First-principles data

Calculations on a (11-20) slab of rhombohedral Fe3CoNi3 intermetallic (R3m) (4.9 Å film) with DFT-r2SCAN yield a computed band gap of 0.00 eV.
With r2SCAN+D3(BJ), we obtain for neutral F_i in cubic lutetium fluoride (Pm-3m) (32-atom cell) a net spin moment of the cell of 1 μB and a largest spin moment on one atom of 0.485 μB.